DFT results

compound & space group & system & method & remark & result \\
\hline
Al2TaNbO8 & Cm & +1.5% biaxial strain in the (001) plane & PBE & - & ΔE vs. the undeformed cell 5.677 meV/atom; average in-plane stress (tensile positive) 5.185 GPa \\
CdSiO3 & C2/m & -1.5% biaxial strain in the (100) plane & MACE-MPA-0 (machine-learned potential) & - & ΔE vs. the undeformed cell 4.429 meV/atom; average in-plane stress (tensile positive) -3.728 GPa \\
MnRuAs & P-62m & -2% biaxial strain in the (0001) plane & PBE & doubtful & ΔE vs. the undeformed cell 10.85 meV/atom \\
SrHfSb2Te2 & P4mm & -1.5% biaxial strain in the (100) plane & PBEsol & doubtful & ΔE vs. the undeformed cell 2.685 meV/atom \\
KNbO3 & P4mm & +0.75% biaxial strain in the (001) plane & MACE-MPA-0 (machine-learned potential) & - & ΔE vs. the undeformed cell 1.332 meV/atom; average in-plane stress (tensile positive) 2.079 GPa \\
ε-TaN & P-62m & +2% biaxial strain in the (0001) plane & PET-OMAD-S (machine-learned potential) & - & ΔE vs. the undeformed cell 17.05 meV/atom; average in-plane stress (tensile positive) 11.73 GPa \\
Mo2Re2ZnAl & Cm & +3.6% biaxial strain in the (100) plane & PET-OMAD-S (machine-learned potential) & - & ΔE vs. the undeformed cell 27.34 meV/atom; average in-plane stress (tensile positive) 8.354 GPa \\
NaBaIn2GaP4 & P-42m & -3% uniaxial strain along [001] & PET-MAD-S 1.6 (machine-learned potential) & - & ΔE vs. the undeformed cell 2.694 meV/atom; applied uniaxial stress (σ > 0 for tension) -0.997 GPa \\
PtBi4 & P4/nbm & +3.6% shear strain between [110] and [001] & PET-OMat-S (machine-learned potential) & - & ΔE vs. the undeformed cell 0.937 meV/atom; tangential stress 0.301 GPa \\
InGaN2 & P3m1 & +1% uniaxial strain along [0001] & PBEsol & - & ΔE vs. the undeformed cell 0.919 meV/atom; applied uniaxial stress (σ > 0 for tension) 2.683 GPa \\
MAX-phase Ta2GaC & - & +1% uniaxial strain along [0001], other dimensions held & PET-MAD-S 1.6 (machine-learned potential) & - & ΔE vs. the undeformed cell 1.257 meV/atom; applied uniaxial stress (σ > 0 for tension) 2.855 GPa \\
TaMoGeSi3 & Amm2 & +1.5% biaxial strain in the (001) plane & PET-OMAD-S (machine-learned potential) & - & ΔE vs. the undeformed cell 7.205 meV/atom; average in-plane stress (tensile positive) 5.305 GPa \\
rutile (TiO2) & - & +1.5% biaxial strain in the (001) plane, other dimensions held & Buckingham (force field) & - & ΔE vs. the undeformed cell 7.453 meV/atom; average in-plane stress (tensile positive) 7.559 GPa \\
KTaO3 & Pm-3m & +1% biaxial strain in the (001) plane & SevenNet-l3i5 (machine-learned potential) & - & ΔE vs. the undeformed cell 3.619 meV/atom; average in-plane stress (tensile positive) 4.332 GPa \\
SiSn & R3m & -2.25% uniaxial strain along [11-20] & GFN1-xTB (tight binding) & - & ΔE vs. the undeformed cell 2.412 meV/atom; applied uniaxial stress (σ > 0 for tension) -1.229 GPa \\
Ge9Si & R3m & -3.6% biaxial strain in the (0001) plane & PET-OMAD-S (machine-learned potential) & - & ΔE vs. the undeformed cell 29.39 meV/atom; average in-plane stress (tensile positive) -6.051 GPa \\